Q: What does PBEsol on HSE06 geometries give for a Ni substitutional on Mg (Ni_{Mg}) in periclase (MgO) (charge +1, spin 1/2, about D4h symmetry, nucleus: Mg with 6 O at 2.08 to 2.11 Å, 4.23 Å from the atom with the most spin, mean of 2 alike)?
A: The quadrupole coupling eQVzz/h of ²⁵Mg is 0.41 MHz and the net spin on the atom (in its Voronoi cell) is 0.008 electrons.